{"formula": "nitratine (NaNO3)", "sg": "#167", "case": "-2% equibiaxial strain in (0001)", "xc": "PBE+D3", "E(ε) − E(0) [meV atom⁻¹]": 2.005, "mean in-plane stress σ∥ (positive = tensile) [GPa]": -1.293}